Compound; Symmetry; Case; Functional; Remark; Result
Ba2AuAs; Fm-3m, #225; -; DFT-r2SCAN; -; "crystallographic density Dx 7.136 g/cc; average nearest-neighbor distance 3.457 Å; unit-cell edge length a 7.983 Å; avg. NN distance at the As site (8 neighbors) 3.457 Å"
ordered CdS0.4Se0.2Te0.4; R3m, #160; -; DFT-PBEsol; -; "elastic constant C44 12.64 GPa; ν (Hill average) 0.362; aggregate compressional wave velocity VP 3.533 km s⁻¹; shear sound speed (polycrystalline) 1.641 km s⁻¹; Debye temperature (elastic) 179.1 K"
Ge2Sn5Si; Cmm2; -3% biaxial strain in the (001) plane; DFT-r2SCAN; -; computed band gap 0.00 eV
Ti2MoRu; Fm-3m, #225; -; WC; -; cell volume per atom 14.8 Å³ per atom
TiSe2I2; C2/m; on the lattice of ZrSe2I2; r²SCAN+D3(BJ)-ATM; -; computed smallest direct gap 0.960 eV
SnGe2Pb2; Imm2; -; AM05+SOC; -; electronic DOS in a window of about ±0.2 eV centered on the Fermi energy 0.165 states/eV per atom
Ga2AlPAs2; I-4m2, #119; at 1 GPa; DFT-r2SCAN; -; "lowest Γ-point phonon frequency excluding acoustic modes (imaginary reported as negative) 84.05 cm^-1; orientation-averaged phonon thermal conductivity at room temperature 46.19 W/(m K); lattice thermal conductivity perpendicular to the c axis at room temperature 51.37 W/(m K); mean κ_lat of the monoisotopic crystal at room temperature 47.48 W/(m K)"
HfSn2SiO8; Cmm2, #35; -; DFT-PBEsol; -; formation energy per atom -2.42 eV atom⁻¹
Hf2ScMn3Ge3; Amm2, #38; -; DFT-PBEsol; -; magnetic moment per atom 0.67 μ_B/atom
KTlCu4Nb2S8; Pm, #6; biaxial ε∥ = +1%, (100) plane; MACE-MPA-0 (machine-learned potential); -; cell volume per atom 25.0 Å³ per atom
FeCo2Ni5; P2/m; -; DFT-PBEsol; -; "electronic DOS in a window of about ±0.4 eV centered on the Fermi energy 1.153 states/eV per atom; spin polarization P close to the Fermi level -58.84 %; Hill shear modulus 112.0 GPa; Hill Young's modulus EH 289.1 GPa; largest normal-mode wavenumber at the simulation cell's Brillouin-zone center 289.0 cm^-1; largest atomic spin magnetic moment 2.614 μB"
TaSi; P-6m2, #187; -; DFT-HSE06; -; "electronic DOS in a window of about ±0.2 eV centered on the Fermi energy 0.302 states/eV per atom; mean magnitude of the group velocity on the Fermi surface 8.631 10⁵ m/s"
β-WB; Cmcm, #63; -2.4% [010] uniaxial strain; DFT-PBEsol; without LO-TO splitting; highest-frequency Γ mode without LO–TO splitting 646 cm^-1
AgCu2AsS4; Pmn21, #31; -; DFT-PBEsol; -; formation energy per atom -0.20 eV atom⁻¹
Mg4Ga4PN3; I4mm; -; DFT-PBEsol; -; formation energy per atom -0.38 eV atom⁻¹
CdZn2S2Se; P3m1, #156; -; GW (G0W0 from HSE06); -; computed band gap 2.72 eV
Cs2MnCl4Br2; I4/mmm, #139; -; DFT-PBEsol; doubtful; harmonic average of the effective mass of holes over crystal directions 1.428 m₀
Nb4AlGeC2; P-6m2, #187; -; DFT-r2SCAN; -; electronic DOS in a window of about ±0.2 eV centered on the Fermi energy 0.350 states/eV per atom
CuInCl4; I-4, #82; -; DFT-PBEsol; doubtful; "ε∞ (isotropic average) 3.673; n∞ (orientational average) 1.916"
ordered In0.375Ga0.625Se0.625S0.375; P3m1, #156; -; DFT (LDA); -; computed band gap 0.63 eV
VGeP; I4mm, #107; -; HSEsol; -; electronic DOS in a window of about ±0.2 eV centered on the Fermi energy 0.128 states/eV per atom
InAl2P2As; Cm, #8; -; DFT (LDA); -; "harmonic average of the effective mass of holes over crystal directions 0.264 m₀; Hill shear modulus 40.62 GPa; Hill Young's modulus EH 104.1 GPa; ν (Hill average) 0.281; empirical-model Hv 6.134 GPa"
GeC; R-3m, #166; biaxial ε∥ = +1.5%, (10-10) plane; DFT-PBEsol; -; cell volume per atom 12.6 Å³ per atom
Sc2ZnAl; P4/mmm, #123; biaxial ε∥ = +3%, (110) plane; DFT-PBEsol; -; "electronic DOS in a window of about ±0.2 eV centered on the Fermi energy 0.674 states/eV per atom; mean magnitude of the group velocity on the Fermi surface 3.381 10⁵ m/s; strain energy per atom 18.44 meV per atom; average of the two in-plane principal stresses (tension taken as positive) 5.010 GPa"